Simulation summary

1. GaIn2ScO6 (space group R3), neutral indium vacancy (site 2 of 2), 40-atom cell: r2SCAN net spin moment of the cell 3 μB, largest spin moment on one atom 0.486 μB
2. AgCs5Se3 (space group P31m), neutral cesium vacancy (3-fold site), 27-atom cell: LDA net spin moment of the cell 1 μB, largest spin moment on one atom 0.116 μB
3. RbCsSCl6 (space group F-43m), sulfur-site vanadium, 1 in 4: PBEsol net spin moment of the cell 1.001 μB, largest spin moment on one atom 1.000 μB
4. B2NP (space group R3m), neutral P vacancy, 52-atom cell: HSE06@PBE (remark: doubtful) net spin moment of the cell 1 μB
5. FeCrO3 (space group R32), neutral iron vacancy, 40-atom cell: PBEsol net spin moment of the cell 2.01 μB, largest spin moment on one atom 3.556 μB
6. MgZnO2 (space group P-4m2), neutral Zn vacancy, 32-atom cell: LDA net spin moment of the cell 2 μB, largest spin moment on one atom 0.245 μB
7. RuZrBa2O6 (space group P4/mmm), barium-site cesium, 1 in 8: r2SCAN+rVV10 (remark: doubtful) net spin moment of the cell 10.04 μB
8. AlLaBaO4 (space group I4mm), neutral aluminum vacancy, 35-atom cell: PBEsol net spin moment of the cell 3 μB, largest spin moment on one atom 0.392 μB
9. CaSr2O3 (space group P-3m1), oxygen-site nitrogen (next to 3 Ca and 3 Sr), under -2.4% of biaxial strain in the (0001) plane ({111} on the underlying cubic axes), 1 in 12: PBE+D3 (remark: doubtful) net spin moment of the cell 1 μB
10. MoSSe (space group P-6m2), Cl substituting for Se, 1 in 8: r2SCAN (remark: doubtful) net spin moment of the cell 0.127 μB, largest spin moment on one atom 0.038 μB
11. Zr2HfS6 (space group P-3m1), hafnium-site bismuth, 1 in 4: r2SCAN+D3(BJ) (remark: doubtful) net spin moment of the cell 0.126 μB, largest spin moment on one atom 0.012 μB
12. In6P5As (space group C222), neutral phosphorus self-interstitial, 24-atom cell: r2SCAN net spin moment of the cell 1 μB, largest spin moment on one atom 0.138 μB
13. GaBP2 (space group P3m1), neutral phosphorus vacancy (next to 3 B and 1 Ga), 36-atom cell: RPBE net spin moment of the cell 0.926 μB, largest spin moment on one atom 0.039 μB
14. ordered CoSi0.25Ge0.75 (space group R3), cobalt-site iron (next to 6 Co, 6 Ge and 1 Si), under -1% of biaxial strain in the (0001) plane ({111} on the underlying cubic axes), 12.5% Fe: PBEsol net spin moment of the cell 1.048 μB, largest spin moment on one atom 0.561 μB
15. RbCl (space group R-3m), rubidium-site barium, under +1% of biaxial strain in the (111) plane, 12.5% Ba: LDA (remark: doubtful: it relaxed to a cell whose proportions differ from the given one's by over 8%) net spin moment of the cell 0.281 μB, largest spin moment on one atom 0.128 μB
16. Cd2SbPS6, neutral antimony-on-cadmium antisite in a sheet, 30-atom cell: PBE (remark: doubtful) net spin moment of the cell 0.499 μB, largest spin moment on one atom 0.050 μB
17. ordered W0.5Mo0.5SeTe (space group P3m1), neutral selenium-on-molybdenum antisite, 24-atom cell: rev-vdW-DF2 (remark: doubtful: the moment doesn't fit the electron count, so bands are partly filled on this k-mesh) net spin moment of the cell 0.667 μB, largest spin moment on one atom 0.178 μB
18. Ga2SeS (space group P-6m2), Cd substituting for Ga (next to 1 Ga and 3 Se), 1 in 16: PBE+D3(BJ) (remark: doubtful: the moment doesn't fit the electron count, so bands are partly filled on this k-mesh) net spin moment of the cell 0.555 μB, largest spin moment on one atom 0.025 μB
19. WO3 (space group P4/nmm), oxygen-site phosphorus (next to 1 W), under -0.8% of biaxial strain in the (001) plane, 1 in 24: revPBE (remark: doubtful: it relaxed to a cell whose proportions differ from the given one's by over 8%) net spin moment of the cell 1.222 μB, largest spin moment on one atom 0.851 μB
20. ordered W0.5Mo0.5SSe (space group P-6m2), tungsten-site antimony, 1 in 4: PBE+D3(BJ) (remark: doubtful) net spin moment of the cell 0.164 μB, largest spin moment on one atom 0.030 μB
21. 2H-WSe2, tungsten-site vanadium, 1 in 8: r2SCAN+rVV10 (remark: doubtful: the moment doesn't fit the electron count, so bands are partly filled on this k-mesh) net spin moment of the cell 0.687 μB, largest spin moment on one atom 0.520 μB
22. AlIn2PAs2 (space group Cm), neutral aluminum-on-phosphorus antisite, 36-atom cell: vdW-DF-cx (remark: doubtful) net spin moment of the cell 0.228 μB, largest spin moment on one atom 0.065 μB
23. Ga4TeSSe2 (space group P3m1), Sb substituting for S, 1 in 4: revPBE+D3 (remark: doubtful: the moment doesn't fit the electron count, so bands are partly filled on this k-mesh) net spin moment of the cell 0.552 μB, largest spin moment on one atom 0.114 μB
24. TiMg2GeO6 (space group R3), magnesium-site gold (site 1 of 2), 1 in 8: rSCAN net spin moment of the cell 1 μB, largest spin moment on one atom 0.524 μB
25. ordered Hf0.25Zr0.25Ti0.5O2 (space group Imm2), titanium-site bismuth (site 2 of 2), 1 in 6: PBE (remark: doubtful) net spin moment of the cell 0.333 μB, largest spin moment on one atom 0.086 μB
26. ScSbSeTe2 (space group Cm), scandium-site tin (9-fold site), 1 in 6: B3LYP (remark: doubtful) net spin moment of the cell 1 μB
27. MgSnO2 (space group P21/m), tin-site antimony, 1 in 8: PBEsol (remark: doubtful: the moment doesn't fit the electron count, so bands are partly filled on this k-mesh) net spin moment of the cell 0.555 μB, largest spin moment on one atom 0.024 μB
28. ordered AlP0.25As0.75 (space group Amm2), neutral aluminum vacancy (next to 4 As), 64-atom cell: r2SCAN (remark: doubtful) net spin moment of the cell 3 μB
29. tetragonal spinel Mn3O4, neutral oxygen self-interstitial, 28-atom cell: PBE (remark: not the ground state; doubtful: the moment doesn't fit the electron count, so bands are partly filled on this k-mesh) net spin moment of the cell 49.83 μB, largest spin moment on one atom 3.897 μB
30. ordered Ge0.5Si0.5CrTe3 (space group R3), chromium-site tin (site 1 of 2), 1 in 6: SCAN (remark: doubtful: the moment doesn't fit the electron count, so bands are partly filled on this k-mesh) net spin moment of the cell 14.79 μB, largest spin moment on one atom 3.320 μB
31. ordered CaW0.5Mo0.5O4 (space group C2), oxygen-site nitrogen (site 1 of 4), 12.5% N: PBE net spin moment of the cell 1 μB, largest spin moment on one atom 0.498 μB
32. GeSi4 (space group Cm), neutral Si vacancy (site 7 of 8), 30-atom cell: r2SCANh (remark: doubtful) net spin moment of the cell 0.250 μB, largest spin moment on one atom 0.140 μB